DFT results

| formula | space group | system | functional | calculated max. energy gap near E_F [eV] | calculated gap between the highest occupied and lowest unoccupied levels [eV] |
|---|---|---|---|---|---|
| Al2As3Ga2P | P-4m2 | +0.5% biaxial strain in the (001) plane, indexed on the ordered cell | LDA | 1.082 | 1.082 |